First-principles data

- Ga-substituted m-phase ZrO2 (P21/c) with a Ga cation fraction of 6.25% and a compensating O-vacancy fraction of 1.56%, zero external stress, random alloy modelled by one Zr30Ga2O63 SQS: LDA (remark: not checked against measurements) shortest edge of the pseudocubic cell 5.087 Å, middle edge of the pseudocubic cell 5.147 Å, longest edge of the pseudocubic cell 5.249 Å
- an antiparallel bilayer of GaSe in AbbA CbbC stacking, sites lettered from the bottom, anions in capitals: rev-vdW-DF2 (remark: not checked against measurements) theoretical band gap 1.35 eV
- reaction [Hg(OH)2(H2O)](aq) ⇌ [Hg(OH)3]⁻(aq) + H⁺(aq): PBE0-D3(BJ)/SMD//B3LYP-D4 with 12 explicit outer waters (remark: the same calculation in ωB97M-V/SMD missed its lab check; the method's mean absolute error on like measurements is 2.2 log units) pKa at 25 °C 13.0
- 4H-SiC in P6_3mc, no. 186, vacancy–Mg complex (V_C–Mg_Si), 4H host, C-sublattice h site and Si-sublattice k site, -1 charge state, spin-1/2, near-Cs symmetry: HSE06 net spin on all the C atoms 0.25 electrons, net spin on all the Mg atoms 0.03 electrons, net spin on all the Si atoms 0.71 electrons
- the gas-phase ion-pair formation e⁻ + AlMe(NH2) → Al(NH2)⁺ + CH3⁻ + e⁻: CCSD(T)//ωB97X-D3(BJ) (remark: not checked against measurements) thermochemical threshold energy at 0 K 10.05 eV
- amorphous mixed oxide of indium, gallium and zinc in the atomic proportions 3:2:1, In atom (neighbours O at 2.09, 2.09, 2.13, 2.13 and 2.38 Å; nearest metal Ga at 3.03 Å; 2.26 Å from the defect) at an O vacancy (charge +1; the missing O was bonded to 3 In and 1 Ga; nearest metals In at 1.9 Å, In at 2.3 Å, In at 2.5 Å, Ga at 2.8 Å and In at 3.8 Å): HSE06 on r2SCAN geometries (remark: not checked against measurements; a learned potential made the glass; it may ionize in a larger cell; this method's Ga and In couplings were 30 to 70% too small in two measured radicals; the isotropic part lacks core polarization; this form is never the stable one in HSE06) isotropic ¹¹⁵In hyperfine coupling 620 MHz, principal ¹¹⁵In hyperfine value (smallest in size) 602 MHz, principal ¹¹⁵In hyperfine value (middle in size) 602 MHz, principal ¹¹⁵In hyperfine value (largest in size) 656 MHz
- interstitial F in amorphous In2O3, at a site where it rests at charge -1 as a fluoride ion, with F bonded to In at 2.22 Å, In at 2.24 Å, Fermi level at the conduction band minimum, against ½F2: HSE06 (relaxed in HSE06) (remark: a learned potential made the glass; not checked against measurements; one site in one model) formation energy (charge -1) -2.57 eV
- neutral Nb atom interacting with a neutral Te atom in vacuum, ΔE = E_pair − ΣE_atom, lowest electronic state identified: scalar-relativistic PBE0 (remark: not checked against measurements) interaction energy (0.35 Å apart) 8353.3 eV, interaction energy (0.4 Å apart) 5729.5 eV, interaction energy (0.45 Å apart) 4106.9 eV, interaction energy (0.5 Å apart) 3052.8 eV, interaction energy (0.6 Å apart) 1761.7 eV, interaction energy (0.7 Å apart) 1026.6 eV
- RhH(PF3)3 on Si-terminated RhSi(011) (MnP prototype, axes b < a < c): rev-vdW-DF2 (remark: this method missed its lab check) formation energy (against Rh(s), HF(g), PH3(g) and H2(g)) -7.87 eV
- gas-phase reaction SnI → Sn + I: PBE0-D3(BJ) (remark: spin-orbit coupling is treated only roughly) bond dissociation enthalpy at 298 K 258.0 kJ/mol, reaction entropy at 298 K and 1 bar 77 J/(mol K)
- a free-standing (100) film of 2 cation layers cut from antipolar orthorhombic (Pbca) Hf0.5Zr0.5O2, indexed on a 10.0 × 5.2 × 5.1 Å cell, Hf and Zr in alternate planes, bare: one-shot HSE06 on r2SCAN+rVV10 orbitals and geometries (remark: not checked against measurements) surface energy (mean of both faces) 1.68 J/m², energy relative to the bulk monoclinic (P21/c) phase 1443.8 meV per cation, energy of the crystal that it was cut from relative to the bulk monoclinic (P21/c) phase 54.8 meV per cation
- gaseous SiCl4, name: silicon tetrachloride: binary-encounter-Bethe (BEB) theory on Hartree-Fock orbitals with an ωB97M-V threshold (remark: not checked against measurements) electron-impact ionization rate coefficient (Maxwellian electrons, kT = 2 eV) 1.7e-16 m³/s, electron-impact ionization rate coefficient (Maxwellian electrons, kT = 3 eV) 1.9e-15 m³/s, electron-impact ionization rate coefficient (Maxwellian electrons, kT = 5 eV) 1.6e-14 m³/s, electron-impact ionization rate coefficient (Maxwellian electrons, kT = 10 eV) 9.3e-14 m³/s
- In-substitutional Cu in freestanding ML InSe: r2SCAN+rVV10 (remark: a lower bound, as the guest's own compounds aren't counted; not checked against measurements) formation energy when neutral (In-rich, with Cu from fcc Cu) 1.89 eV, formation energy when neutral (Se-rich, with Cu from fcc Cu) 0.69 eV
- interstitial hydrogen in amorphous indium gallium zinc oxide (In:Ga:Zn = 1:3:2), N = 168 atoms, sample 5: HSE06 (remark: a learned potential made the glass; not checked against measurements; the RPA puts such levels lower in energy) transition level below conduction band (+1/-1, between each charge's most stable site, counting only the hydride at -1) -0.72 eV, transition level below conduction band (+1/-1, between each charge's most stable site) -0.58 eV
- Ti–O scission reaction between H3PO4 and a water-solvated titanium silicate cluster (Ti(OH)3-OSi(OH)3), 3 added explicit waters, c(etchant) = 1 mol/L, via initial addition of the new group to the metal: LC-ωPBE-D3(BJ)/SMD//B3LYP-D4 (remark: this method missed its lab check; includes the metal's uptake of water; the metal may hold too few waters; forms with a further bridge, which can be much lower, were left out) Gibbs energy of the reactant complex relative to the separated reactants (25 °C) -1.2 kJ/mol, Gibbs energy of the first transition state relative to the separated reactants (Ti-O forms, 25 °C) 2.7 kJ/mol, Gibbs energy of the first intermediate relative to the separated reactants (with the bond whole and a new group other than water on the metal, 25 °C) -22.2 kJ/mol, Gibbs energy of the second transition state relative to the separated reactants (H transfer, 25 °C) 5.0 kJ/mol, Gibbs energy of the second intermediate relative to the separated reactants (with the bond whole and a new group other than water on the metal, 25 °C) 5.4 kJ/mol, Gibbs energy of the third transition state relative to the separated reactants (Ti-O breaks, 25 °C) 9.6 kJ/mol
- bare a-InGaZnO4 surface, Zr atom (bonded to 4 Cl, and to 2 O of the surface) of intact adsorbed ZrCl4, adsorption density 0.86 nm⁻²: r2SCAN ΔSCF on r2SCAN+rVV10 geometries (remark: not checked against measurements; one small patch, and a learned potential made the glass; less sure for a transition metal in a compound) core-level Zr 3d5/2 binding-energy shift (relative to Zr bonded to 4 Cl in gaseous ZrCl4) -0.99 eV, initial-state part of the Zr 3d5/2 shift (relative to Zr bonded to 4 Cl in gaseous ZrCl4) 0.22 eV, final-state (screening) part of the Zr 3d5/2 shift (relative to Zr bonded to 4 Cl in gaseous ZrCl4) -1.21 eV
- dissociative electron attachment to gas-phase MoOS2 yielding O⁻ and MoS2: CCSD(T)//ωB97X-D3(BJ) (remark: not checked against measurements; some of this molecule's thresholds have a large triples correction) thermochemical threshold energy at 0 K 4.59 eV
- Zn and Si co-doped wurtzite AlN (25% and 25% of cation sites, respectively), no applied stress, one quasirandom Al24Zn12Si12N48 supercell, lowest-energy route found for polarity inversion of 48 f.u., path unconstrained: HSE06 on r2SCAN+rVV10 geometries theoretical band gap (at the transition state) 3.10 eV
- Si3≡C• dangling bond near the Al2O3/4H-SiC(0001) interface, 1.0 Å into the 4H-SiC from interface 2, the C face, (000-1), of 4H-SiC against Al2O3, total charge 0, reaction: among the atoms of C• + H2, a step that breaks C-H and Al-H and forms C-H, Al-H and Al-H: r2SCAN + transition-state theory with a kT/h prefactor (remark: one path at one site in one model; a more direct path may be much lower; an end point may not be fully relaxed; more than one step, with one saddle converged; the same calculation in HSE06 missed its lab check) log10 of the zero-point-corrected reverse rate per second (at 125 °C) 3.2, log10 of the zero-point-corrected reverse rate per second (at 400 °C) 7.4
- gaseous PF2Br, name: bromodifluorophosphine: CCSD(T)//ωB97X-D3(BJ) vertical ionization energy 10.96 eV
- tetragonal LiIrSn4 in I4/mcm, no. 140, r2SCAN-relaxed structure: r2SCAN + Boltzmann transport with a constant mean free path (remark: this method missed its lab check; the mean Hall coefficient's sign depends on the scattering that is assumed; the bands' parts of the mean Hall coefficient nearly cancel, so unequal scattering could change even its sign; so anisotropic that a polycrystal's value can lie far from the mean) ordinary weak-field Hall coefficient at 295 K (negative if electron-like) (field along a) -9.16 ×10⁻¹⁰ m³/C, ordinary weak-field Hall coefficient at 295 K (negative if electron-like) (field along c) -20.4 ×10⁻¹⁰ m³/C, ordinary weak-field Hall coefficient at 295 K (negative if electron-like) (averaged over directions) -12.9 ×10⁻¹⁰ m³/C
- amorphous Al2O3 with 7.2 OH/nm², (tert-butyl)(dimethylamino)dimethylsilane adsorbed, 1.11 nm² supercell: transition-state theory on r2SCAN+rVV10 (remark: not checked against measurements; one patch of a glass that a learned potential made; the slab has a lower form) Arrhenius activation energy of molecular desorption (250 °C) 0.98 eV, log10 of the prefactor of molecular desorption in s⁻¹ (250 °C) 19.1, log10 of the rate constant of molecular desorption in s⁻¹ (150 °C) 7.4, log10 of the rate constant of molecular desorption in s⁻¹ (250 °C) 9.6, log10 of the rate constant of molecular desorption in s⁻¹ (350 °C) 11.1, log10 of the rate constant of molecular desorption in s⁻¹ (450 °C) 12.2
- Q³ α-cristobalite SiO2(101) surface (4.9 SiOH nm⁻²), band of the Si-O stretch of OH bonded to Si (mixed with the motion of the slab's own bonds; one mode per cell) at the reacting site after the step O-H* + Ru(EtCp)(dmpd) → O-Ru(EtCp)* + Hdmpd (dmpd = 2,4-dimethylpentadienyl), cell area 1.6 nm²: r2SCAN+rVV10 (remark: the product may have lower forms) mean length of the stretching bonds 1.627 Å, Cartesian force constant between the bond's two atoms (along the bond) 26.3 eV/Å², share of the named motion in the band 77 %
- gas-phase electron–SnCl2(CO) collision process yielding the SnCl(CO)⁺ fragment ion, a neutral Cl atom and 2 free electrons: ωB97M-V//ωB97X-D3(BJ) (remark: not checked against measurements) thermochemical threshold energy at 0 K 10.79 eV